gas-phase protolysis Ru(CH2CHCH2)2(cod) + HI → Ru(CH2CHCH2)(cod)I + CH3CHCH2, cod: 1,5-cyclooctadiene; ωB97X-D3(BJ); Ru–I internuclear separation for the new bond in the first-listed product: 2.67 Å; Mayer bond order (MBO) of the newly formed Ru–I bond in the first product: 0.89; Hirshfeld partial charge on the Ru atom of the first product: 0.41 e; H-C distance (new bond, second product): 1.10 Å; Mayer's bond order for the new hydrogen-carbon bond in the second-listed product: 0.96